Calculated properties

We ran HSE06-D3(BJ)//r²SCAN+rVV10 on the etch step (*Si)(*SiH)2SiH + HBr(g) → (*Si)(*SiH)2SiBr + H2(g) (HBr replacing H) on Si(110), with one H on each top Si atom (1.25 nm² cell) (remark: r2SCAN+rVV10 missed its lab check on barriers; includes a rearrangement after desorption) and found that its effective barrier (largest energy rise from an earlier to a later state along the pathway, including desorption) is 1.25 eV. When a C atom (in CH3; bonded to 3 H, and to In of the surface) of reacted AlMe3 (split into C2H6Al (on O and Zn) and CH3 (on In)) on bare amorphous InGaZnO4 (coverage 0.86 per nm²) is calculated with r²SCAN ΔSCF on r²SCAN+rVV10 geometries (remark: not checked against measurements; one small patch, and a learned potential made the glass; other products may be lower), the ΔEB(C 1s) relative to gaseous Me3Al (reference C bound to 3 H and Al) is 0.02 eV, the initial-state contribution to the C 1s core-level shift relative to C bonded to 3 H and Al in gas-phase AlMe3 is 1.64 eV and the final-state (screening) part of the C 1s shift (relative to C bonded to 3 H and Al in gaseous AlMe3) is -1.62 eV. When rutile TiO2 with 1 Ca for Ti and 1 O vacancy in 12 formula units (lowest arrangement found, stress-free, space group Pm, the ideal rutile cell's axes a ≤ b) is calculated with r²SCAN+rVV10 (remark: not checked against measurements; the rutile cell is partly reconstructed; the rutile cell can't hold a distortion that may lower it; functionals disagree on whether it's polar; undoped rutile TiO2 comes out much too soft; includes local shifts around the defects), the average Ti polar off-centering along a is 0.002 Å, the mean Ti polar displacement along the b axis is 0.002 Å and the average polar shift of Ti in the c direction is 0.063 Å. We ran PBE0-D3(BJ)//ωB97X-D3(BJ) on the gas-phase dissociative electron attachment e⁻ + InMeCl2 → InMeCl⁻ + Cl (remark: not checked against measurements) and found that its thermochemical onset at 0 K is 1.87 eV. When hydroxylated MgO(111), with 13.1 bridging OH per nm², after replacing 6.6 OH per nm² by Cl (0.92 nm² cell) is calculated with r²SCAN+rVV10, the modification-induced vacuum level shift, measured against the potential deep inside the slab is 3.70 eV. When the gas-phase dissociative ionization e⁻ + MoO2(OMe)2 → MoO(OMe)2 + O⁺ + 2 e⁻ is calculated with PBE0-D3(BJ)//ωB97X-D3(BJ) (remark: not checked against measurements; a ground state's spin is unsure), the thermochemical onset at 0 K is 20.39 eV. We ran DFT (r2SCAN) on aluminum at an interstitial site (Alᵢ) in MoP (P6̄m2) (remark: not checked against measurements) and found that its Al defect formation energy (reference: elemental bulk Al) is 4.56 eV. When a chlorine-on-carbon substitution next to a vacancy on the carbon sublattice (Cl_C–V_C) in 4H-SiC (P6₃mc) (4H polytype, charge +2, spin 1/2, on the quasi-cubic site of C and the quasi-cubic site of C, about C1 symmetry, nucleus: Si with 3 C at 1.87 to 1.91 Å and 1 Si at 2.62 Å, 3.2 Å from the atom with the most spin) is calculated with hybrid DFT (HSE06) (remark: the isotropic part lacks core polarization), the ²⁹Si isotropic hf coupling (Axx + Ayy + Azz)/3 is -203 MHz and the anisotropic ²⁹Si hyperfine constant b (A∥ = a + 2b) is -24.7 MHz. We ran DFT-PBEsol on polar orthorhombic (space group No. 29) HfO₂ with Si on 3.12% of cation sites and uncompensated V_O on 1.56% of the O sublattice (stress-free, one quasi-random Hf31SiO63 cell, lowest unconstrained path found for polarization reversal in 32 formula units) (remark: not checked against measurements; the saddle is unconfirmed; a path that begins at a vacancy wasn't tried) and found that its ferroelectric switching barrier is 85.6 meV per formula unit. When the reaction Ge-O + H2O → Ge-OH + H-O of one molecule with one Ge-O bond in non-crystalline GeO₂ (at one 1.77 Å bond picked for a low transition state and for a low product, with the attacked Ge bonded to 4 O, and the leaving O to 2 Ge at an angle of 114° to the bond, at the transition state) is calculated with r²SCAN+rVV10 (remark: a learned potential made the glass), the partial charge of the attacked germanium from Bader analysis is 2.52 e, the AIM charge on the departing oxygen atom is -1.22 e, the Bader charge of the molecule-derived O is -1.25 e and the net Bader charge on the transferring H is 0.64 e. We ran RPBE//r²SCAN+rVV10 on the etch step (*NH)2(*O)SiF + H(g) → (*NH)(*O)SiHF + *NH• (H• breaking the Si-N back bond, from the Si side; NH in place of two of the site's O neighbours) on hydroxylated α-cristobalite SiO₂(101) surface with a single-silanol density of 4.9 OH/nm² (1.63 nm² cell) (remark: not checked against measurements; the product is barely a minimum) and found that its product energy with respect to the separated reactants is 1.35 eV. We ran B2GP-PLYP-D3(BJ)//ωB97X-D3(BJ) on gaseous Hf(MeCp)2Me(OMe) (name: methoxo(methyl)bis(methylcyclopentadienyl)hafnium) (remark: not checked against measurements) and found that its vertical ionisation energy (VIE) is 7.92 eV and its first adiabatic ionization energy is 7.43 eV. We ran HSE06+rVV10 on r²SCAN+rVV10 geometries on one Hf atom on a substrate-free 1H-WSe₂ single layer with an isolated Se vacancy in the upper atomic plane of Se (remark: the same calculation in r2SCAN+rVV10 missed its lab check) and found that its depth of the deepest binding site below the free-atom energy (positive if bound) is 6.74 eV, its energy of the transition state for crossing the sheet, with the free atom as zero is -1.89 eV, its ΔE_min (ref. adatom on pristine sheet) is -5.10 eV and its relative energy of the pass-through transition state (zero: adatom on pristine sheet) is -0.24 eV. When the gas-phase ligand-exchange reaction Al(C₂H₅)₃ + Al(CH₃)₃ → Al(C₂H₅)₂(CH₃) + Al(C₂H₅)(CH₃)₂ is calculated with ωB97X-D3(BJ), the change in entropy from reactants to products at 298 K and 1 bar is 22.0 J/(mol K) and the ZPE contribution to the enthalpy of reaction is 0.4 kJ mol⁻¹. When He interstitial at the (111) coherent twin boundary in Cu (Fm3̄m) is calculated with RPBE on r²SCAN geometries (remark: not checked against measurements), the E_seg at the most favorable fault site, negative for attraction to the fault is -0.031 eV. When ML SnTe (structure type: SnS) (at +4% strain along the zigzag axis with the other axis held, uniform polarization reversal at fixed lattice, s is the path length over all atoms) is calculated with r²SCAN+rVV10 (remark: not checked against measurements), the energy at s = 0.07 Å relative to the initial state is 0.6 meV per 4-atom cell, the energy at s = 0.13 Å relative to the initial state is 1.3 meV per 4-atom cell, the energy at s = 0.23 Å relative to the initial state is -2.1 meV per 4-atom cell, the energy at s = 0.33 Å relative to the initial state is -10.3 meV per 4-atom cell and the energy at s = 0.43 Å relative to the initial state is -15.7 meV per 4-atom cell. When an H atom (neighbours Ga at 1.65 Å (which has 4 O), In at 2.30 Å (6 O); nearest O at 2.25 and 2.37 Å) at interstitial H (charge -1; as H on metal; nearest metals Ga at 1.7 Å, Ga at 2.2 Å, In at 2.3 Å, In at 2.9 Å and Ga at 3.1 Å) in amorphous In-Ga-O with In:Ga = 1:1 is calculated with DFT (r2SCAN) (remark: such values missed their lab check, which had only other elements; a learned potential made the glass; usually not the lowest form at this charge; includes a lasting rearrangement of the glass), the C_Q(²H) is 0.056 MHz and the electric field gradient asymmetry parameter is 0.30. We ran r²SCAN+rVV10 on the band of the bend of CH bonded to two C and Hf (mixed with the C-C stretch of CH bonded to two C and Hf; the highest in wavenumber of 5 such; one mode per cell) at the reacting site after the step N-H* + Hf(MeCp)2Me(OMe) → N-Hf(MeCp)2(OMe)* + CH4 on β-Si3N4(0001) with 6.0 NH2 and 6.0 NH per nm² (1.5 nm² cell) (remark: the product may have lower forms) and found that its participation of the named motion in the band is 38 %. When Ta₃Ga₂ (P4/mbm) (r2SCAN structure) is calculated with PBEsol + Boltzmann transport with a constant mean free path (remark: not checked against measurements), the transverse orbital magnetoresistance Δρ/ρ at Bλ = 100 T nm (averaged over three axes) is 1.3 %, the transverse orbital magnetoresistance Δρ/ρ at Bλ = 1000 T nm (averaged over three axes) is 36 %, the longitudinal orbital MR (three-axis average, field × mean free path = 100 T nm) is 0.31 % and the longitudinal orbital MR (three-axis average, field × mean free path = 1000 T nm) is 6.9 %. We ran optB88-vdW//rev-vdW-DF2 on the reaction Ti(N(CH3)2)Cl2* → TiCl2* + N(CH3)2* on N/Ti-terminated TiN(100) (remark: the same calculation in rev-vdW-DF2 missed its lab check) and found that its activation energy from the adsorbed reactant is 1.60 eV. We ran r²SCAN+rVV10 on monoclinic (P21/c) ZrO2 with Mo on 6.25% of the cation sites and compensating vacancies on 3.12% of the cation sites (stress-free, one quasi-random Zr29Mo2O64 cell) and found that its effective coordination number of molybdenum is 4.9, its mean bond length around Mo is 1.896 Å, its effective coordination number of zirconium is 6.7, its mean bond length around Zr is 2.139 Å, its effective coordination number of oxygen is 3.3 and its mean bond length around O is 2.118 Å. We ran RPBE on rescaled rev-vdW-DF2 geometries on one phosphorus atom incorporated substitutionally on the tantalum sublattice 0.6 Å beneath the epsilon-TaN(101̄1) surface terminated by nitrogen (P relaxes off the site) (remark: the same calculation in rev-vdW-DF2 missed its lab check on pure metals) and found that its formation energy of substitutional P at the Ta site relative to PH₃(g) − 3/2 H₂(g) and Ta(s) is 0.95 eV. We ran ωB97M-V/SMD//B3LYP-D4 on the aqueous cleavage of the Si-Si bond of SiH(OSiH3)(SiH3)-SiH3 (a cluster model of silicon's native oxide) by water (3 further explicit waters, in pure water, associative path) (remark: this method missed its lab check) and found that its relative electronic energy of the pre-reactive complex (separated reactants set to zero) is -21.5 kJ mol⁻¹, its relative electronic energy of TS1 (Si–O bond forming, separated reactants = 0) is 36.9 kJ mol⁻¹, its electronic energy of the first intermediate (adduct) relative to the separated reactants is 30.5 kJ mol⁻¹, its relative electronic energy of TS2 (H transfer, separated reactants as zero) is 38.3 kJ mol⁻¹, its electronic energy of the adduct intermediate IM2 with respect to the separated reactants is 37.8 kJ mol⁻¹ and its electronic energy of the third transition state relative to the separated reactants (Si-Si breaks and 2 H transfers) is 62.5 kJ/mol. We ran harmonic transition-state theory on rev-vdW-DF2 on BN* + * → B* + N* on Al/Rh-terminated RhAl(110), with * a surface site (remark: this method missed its lab check on barriers) and found that its base-10 logarithm of the forward reaction rate constant in s⁻¹ at 200 °C is -5.6, its base-10 logarithm of the forward reaction rate constant in s⁻¹ at 300 °C is -2.3, its base-10 logarithm of the forward reaction rate constant in s⁻¹ at 400 °C is 0.0 and its 300 °C reverse rate constant per site at unit coverages, log10(k/s⁻¹) is 5.5.